Q: What does DFT-r2SCAN give for melt-quenched amorphous Si0.89Ti0.11Ox (remark: a learned potential made the glass)?
A: The static relative permittivity εr is 4.398.